formula & space group & case & theory & remark & result \\
\hline
orthorhombic TiMo & Cmmm, no. 65 & neutral Ti-site vacancy (V$_{\mathrm{Ti}}$), 32-atom supercell, Ti-rich conditions & r2SCAN+D3(BJ)-ATM & doubtful: it includes the strain energy of another functional's geometry & formation enthalpy 2.9 eV \\
(11-20)-oriented trigonal Al$_{2}$NP surface & P3m1, no. 156 & 3.5 Å slab & HSE06 & - & theoretical band gap 3.6 eV \\
cubic GaAgCs₂F₆ & #225 & - & SevenNet-0 (machine-learned potential) & - & atomic volume 18 Å³ per atom \\
tetragonal titanium orthosilicate & I4$_{1}$md, no. 109 & - & MACE-MPA-0+D3(BJ) (machine-learned potential) & - & compression modulus 258 GPa \\
monoclinic Lu$_{2}$TaNbO$_{8}$ & P2, no. 3 & - & MACE-MPA-0 (machine-learned potential) & - & ΔE$_{f}$ -3.4 eV atom⁻¹ \\
hexagonal tungsten diselenide & P6$_{3}$/mmc, no. 194 & neutral interstitial Li atom (Li$_{\mathrm{i}}$), 24-atom simulation cell, -4.5% equibiaxial strain parallel to (0001) & PBE+D3(BJ) & - & max. displacement of host atoms 0.945 Å \\
(11-20)-oriented rhombohedral NiCu$_{3}$ surface & R-3m, no. 166 & 7.5 Å slab & PBEsol & - & net spin moment 0.1 μB per atom \\
(100)-oriented monoclinic Al$_{4}$N$_{3}$F$_{3}$ surface & C2, no. 5 & 4.1 Å slab & PBE & - & theoretical smallest direct gap 0.557 eV \\
(101)-oriented tetragonal IrCoSi$_{4}$ surface & P4/mmm, no. 123 & 9.6 Å slab & PBE & doubtful: the cell's symmetry or starting geometry may have kept it from a lower structure & γ$_{surf}$ 1.2 J m-2 \\
rhombohedral SrHfP$_{2}$ & R-3m, no. 166 & - & PBEsol & - & cell parameter a 3.852 Å; c 20.41 Å \\
tetragonal ZrV$_{2}$ & I4$_{1}$/amd, no. 141 & Ti substituting for Zr (Ti$_{\mathrm{Zr}}$), -1.2% (001) epitaxial strain, dopant fraction 1/8 & PBEsol & - & density of states N(E) averaged over approximately E$_{F}$ ± 0.4 eV 1.744 states/eV per atom \\
tetragonal HfZrGe$_{2}$O$_{8}$ & I-4, no. 82 & Sb substituting for Ge (Sb$_{\mathrm{Ge}}$) (site 2 of 2), 1 out of 4 & PBEsol & - & total spin magnetic moment of the cell 0.961 μ_B; highest spin magnetic moment among all atomic sites 0.243 μ_B \\
InGa3Al2N6 & P-4m2 & Hg substituting for In, 1 in 4 & PBE & - & substitution energy 2.9 eV \\
tetragonal Sr$_{2}$ZrTiO$_{6}$ & I4/m, no. 87 & - & PBE & - & theoretical largest eigenvalue gap in the neighborhood of the Fermi level 2.638 eV; theoretical energy of the lowest unoccupied state relative to the highest occupied state 2.638 eV \\
AlInN2 & P4/mmm & (110) surface, 6.6 Å film & MACE-MPA-0 (machine-learned potential) & - & γ$_{surf}$ 0.5 J m-2 \\
(010)-oriented monoclinic CrTaN$_{2}$ surface & Cm, no. 8 & 4.1 Å slab & LDA & not the ground state & E$_{vac}$ − E$_{F}$ 3.7 eV \\